Simulation summary

Calculations on rhombohedral Fe3Co4 (R-3m, No. 166) with r2SCAN meta-GGA yield a lightness (L*) of 79, an a* of 3, a colour coordinate b* of 0.00 and a C* (CIELAB color) of 3.

Calculations on hexagonal Hf3Zr3AuSb2 (P-62m, No. 189) with r2SCAN meta-GGA yield a lightness (L*) of 78, an a* of -3, a colour coordinate b* of 5 and a C* (CIELAB color) of 5.

With r2SCAN meta-GGA, we obtain for orthorhombic Sr3In3Sn8 (Immm, No. 71) a lightness (L*) of 85, an a* of 0.00, a colour coordinate b* of 0.00 and a C* (CIELAB color) of 0.00.

With r2SCAN meta-GGA, we obtain for monoclinic Ca8IrSn2 (C2/m, No. 12) a lightness (L*) of 75, an a* of -1, a colour coordinate b* of -2 and a C* (CIELAB color) of 2.